{"formula": "Ta₂Nb₂Pd", "sg": "I4/mmm", "xc": "r²SCAN", "modulus of the niobium nuclear quadrupole coupling e²Qq/h [MHz]": 22.6, "highest nuclear quadrupole resonance frequency of niobium [MHz]": 3.77, "EFG Vzz (Pd) [×10²¹ V/m²]": -6.93, "Pd-site field-gradient asymmetry parameter": 0.00, "modulus of the palladium nuclear quadrupole coupling e²Qq/h [MHz]": 111, "highest nuclear quadrupole resonance frequency of palladium [MHz]": 33.2}
{"formula": "ZrTiPd₁₄", "sg": "P4/mmm", "xc": "r²SCAN", "4d-projected electron count per Zr site in the occupied bands": 2.7, "Zr 4d-band center vs. EF (occupied states) [eV]": -3.25, "3d-projected electron count per Ti site in the occupied bands": 2.6, "Ti 3d-band center vs. EF (occupied states) [eV]": -2.57, "4d-projected electron count per Pd site in the occupied bands": 9.3, "Pd 4d-band center vs. EF (occupied states) [eV]": -2.71}
{"formula": "NH₄CuPO₄·H₂O", "sg": "P2₁/c", "xc": "r²SCAN+U+rVV10", "⟨q_Bader⟩(N) [e]": -1.23, "⟨q_Bader⟩(H) [e]": 0.55, "⟨q_Bader⟩(Cu) [e]": 1.30, "⟨q_Bader⟩(P) [e]": 3.87, "⟨q_Bader⟩(O) [e]": -1.45}
{"formula": "Sr₈SbAs₅", "sg": "I4̄", "xc": "r²SCAN+rVV10", "bulk modulus K [GPa]": 40}